{"formula": "ScRh₆Ga₅ (010)", "sg": "Cmmm", "case": "6.4 Å film", "xc": "optB88-vdW", "density of states within about 0.2 eV of the Fermi level [states/eV per atom]": 0.529}
{"formula": "Hf5NbRh4", "sg": "P4/mmm", "case": "(110) surface, 4.7 Å film", "xc": "r2SCAN", "density of states within about 0.2 eV of the Fermi level [states/eV per atom]": 0.804}
{"formula": "GaAl₂PAs₂ (001)", "sg": "Immm", "case": "17.0 Å film", "xc": "r2SCAN", "density of states within about 0.2 eV of the Fermi level [states/eV per atom]": 0.326}
{"formula": "Ca₂ScO₃ (001)", "sg": "Immm", "case": "19.7 Å film", "xc": "HSE03", "density of states within about 0.2 eV of the Fermi level [states/eV per atom]": 0.261}
{"formula": "PdAuAg", "case": "(100)-cut slab, about 9 Å thick (on the ordered crystal's own axes), with Cu for the outermost Ag", "xc": "PBEsol", "density of states within about 0.2 eV of the Fermi level [states/eV per atom]": 0.387}
{"formula": "TiNb2Ru3", "sg": "P-3m1", "case": "(10-10) surface, 3.8 Å film", "xc": "HSE06", "remark": "doubtful", "density of states within about 0.2 eV of the Fermi level [states/eV per atom]": 0.627}
{"formula": "CoCu₂", "sg": "I4/mmm", "xc": "r2SCAN", "density of states within about 0.2 eV of the Fermi level [states/eV per atom]": 0.662, "mean Fermi velocity [10⁵ m/s]": 3.963, "spin polarisation near the Fermi level [%]": -59.27, "largest spin moment on one atom [μB]": 1.863}
{"formula": "CaY₃Zr₂N₆ (100)", "sg": "C2/m", "case": "7.1 Å film", "xc": "HSE06", "density of states within about 0.2 eV of the Fermi level [states/eV per atom]": 0.146}